1. AlHMe2 adsorbed on bare C54-TiSi2(001), molecular adsorbate, areal density 0.64 nm⁻²: rev-vdW-DF2 (remark: the thin slab distorts; the surface is metastable, as it has a lower form; at best metastable, as a reacted form is lower in r2SCAN+rVV10) min. d(C–Ti), adsorbate C to surface Ti 2.26 Å
2. Al6Re (space group Cmcm), vacancy on the aluminum sublattice (V_Al), site symmetry ..m, mult. 8: r2SCAN + dilute-defect thermodynamics (remark: this method missed its lab check on diffusion in compounds) E_f^eff (300 °C, stoichiometric) 2.28 eV, apparent defect formation energy at 300 °C, 0.2 at.% excess Al 2.46 eV, apparent defect formation energy at 300 °C, 0.2 at.% excess Re 2.00 eV
3. gas-phase dissociative ionization e⁻ + ZnH(OMe) → ZnH⁺ + OCH3 + 2 e⁻: PBE0-D3(BJ)//ωB97X-D3(BJ) (remark: not checked against measurements) minimum energy thermochemically required for the reaction at 0 K 11.40 eV
4. gas-phase reaction YI3 → YI2 + I: a collision-limit estimate on PBE0-D3(BJ) (remark: not checked against measurements) common logarithm of an upper bound on the high-pressure-limit rate constant in s⁻¹ at 200 °C -23.8, common logarithm of an upper bound on the high-pressure-limit rate constant in s⁻¹ at 300 °C -16.7, common logarithm of an upper bound on the high-pressure-limit rate constant in s⁻¹ at 400 °C -11.7
5. 4H-SiC (space group P63mc), vacancy of C, on the quasi-cubic site of C, net spin 0 μB at charge 0 and 1 μB at charge -1: DD-r2SCAN (remark: one charge is never the lowest (negative U)) (0/-1) level relative to the valence band maximum 2.83 eV, (0/-1) level's depth below the conduction band minimum 0.67 eV
6. OH-terminated amorphous InGaZnO4 (6.9 OH nm⁻²), W atom (in F4HOW; bonded to 4 F and O, and to 2 O of the surface) of the adsorbed product of the step O-WF5* + H2O → O-WF4(OH)* + HF (earlier: WF6 binds at O-H and loses F as HF), areal coverage of 0.86 per square nanometer: HSE06 ΔSCF on r2SCAN+rVV10 geometries (remark: its lab check passed, but had no case like this; one small patch, and a learned potential made the glass; the surface is metastable, as it has a lower form; its calibration, in a metal, may not carry over; the product may have lower forms; less sure, as electrons probably drifted into a level that the hole pulls down; functionals disagree widely; less sure for a transition metal in a compound) W 4f7/2 core ionization energy (relative to the vacuum level of the surface with no adsorbate, calibrated using one experimental peak) 42.59 eV
7. amorphous In-Ga-Zn-O (In:Ga:Zn = 3:2:1), O atom (neighbours In at 2.16 Å (which has 5 O), In at 2.17 Å (6 O), In at 2.28 Å (4 O), In at 2.59 Å (5 O); 3.4 Å from the defect) at an O vacancy (charge 0; the missing O was bonded to 2 In and 2 Ga; nearest metals In at 2.1 Å, In at 2.1 Å, Ga at 2.1 Å, Ga at 2.4 Å and In at 3.5 Å): r2SCAN ΔSCF (remark: not checked against measurements; a learned potential made the glass) O 1s BE shift vs. mean O BE of the defect-free film -1.23 eV
8. Ga2O3 in the amorphous state, Ga atom (neighbours O at 1.85, 1.86, 1.89 and 1.89 Å; nearest metal Ga at 2.95 Å; 2.96 Å from the defect) at interstitial H (charge 0; as H on metal; nearest metals Ga at 1.8 Å, Ga at 1.9 Å, Ga at 2.4 Å, Ga at 2.9 Å and Ga at 3.0 Å): LAK on r2SCAN geometries (remark: a learned potential made the glass; the structure isn't a minimum in HSE06; the isotropic part lacks core polarization; this form is never the stable one in HSE06) A_iso(⁶⁹Ga) 21.4 MHz, gallium-69 principal hyperfine value of least magnitude 16.8 MHz, ⁶⁹Ga hyperfine coupling A_yy (intermediate-magnitude principal value) 17.6 MHz, principal ⁶⁹Ga hyperfine coupling constant of largest magnitude 29.8 MHz
9. a-Si3N4 with 4.3 F/nm² and 4.3 NH/nm², reaction N-H* + MoF6 → N-MoF5* + HF, 1.16 nm² periodic slab, gas held at 10 Pa: transition-state theory on r2SCAN+rVV10 (remark: this method missed its lab check on sticking probabilities; its edge-sharing tetrahedra may be unusually reactive; one patch of a glass that a learned potential made; the slab has a lower form; with estimated vibrations) lg(r_net / s⁻¹) per site, competing pathways excluded, T = 150 °C -4.9, lg(r_net / s⁻¹) per site, competing pathways excluded, T = 250 °C -4.0, lg(r_net / s⁻¹) per site, competing pathways excluded, T = 350 °C -3.4, lg(r_net / s⁻¹) per site, competing pathways excluded, T = 450 °C -2.9
10. a 4-atom Mo cluster on α-cristobalite SiO2(101) with 4.9 single silanols per nm², lowest form found, unreacted with the surface: HSE06+D3(BJ)//r2SCAN+rVV10 (remark: the same calculation in r2SCAN+rVV10 missed its lab check; may include a change of the surface itself; rests on an intact structure that is metastable against reacting with the surface; the program warned about an electronic state; the flat form isn't level) energy gain per atom on clustering of isolated adatoms (positive if clustering is favourable) 1.87 eV
11. adsorbed Co(CH3N(CH3)CH2CHN(CH3)CH3)Cl2 on the aluminum/cobalt-terminated (110) surface of CoAl: rev-vdW-DF2 (remark: some starts fell apart, so it may be short-lived) net adsorbate charge (Bader partitioning of the electron density) -1.03 e, Δφ on adsorption at 1.6 nm² per adsorbate -1.46 eV, highest harmonic vibrational frequency of the adsorbate 3067 cm⁻¹
12. reaction cyclo[CCHCHCHCH]* → cyclo[CCCHCHCH]* + H* on Al-terminated γ-TiAl(110): harmonic transition-state theory on optB88-vdW//rev-vdW-DF2 (remark: the same calculation in rev-vdW-DF2 missed its lab check on barriers) base-10 logarithm of the forward reaction rate constant in s⁻¹ at 200 °C 12.8, base-10 logarithm of the forward reaction rate constant in s⁻¹ at 300 °C 12.9, base-10 logarithm of the forward reaction rate constant in s⁻¹ at 400 °C 13.0, log10 of the reverse rate coefficient in s⁻¹ per surface site at 300 °C, for unit coverages of the reacting species 2.3
13. aqueous cleavage of the Si-O bond of Si(OH)3-OH by HF with HCl, reactants plus 3 explicit H2O, preformed etchant complex conc. 1 M, associative mechanism: B3LYP-D4/C-PCM (remark: this method missed its lab check) Gibbs free energy increase at 25 °C between the two points that define the ωB97M-V barrier 59.3 kJ mol⁻¹
14. layered hexagonal AlN alloyed with Ca and Ta (33.3% and 16.7% of the cation sublattice, respectively), flat layers imposed, fully relaxed, single Al24Ca16Ta8N48 SQS: HSE06 on r2SCAN+rVV10 geometries (remark: not checked against measurements) energy above the wurtzite phase 78.4 meV per formula unit
15. gaseous InCl3(NMe3), name: trichloro(trimethylamine)indium: ωB97M-V//ωB97X-D3(BJ) cation ΔE_relax (neutral geometry → loosely bound fragments) -1.76 eV
16. α-aluminum(III) oxide, arsenic-for-oxygen substitution (As_O): r2SCAN with HSE06 band edges (remark: such peaks were too low in GaN; this method missed its lab check on levels) E_em (radiative h⁺ capture, initial charge -1) 3.66 eV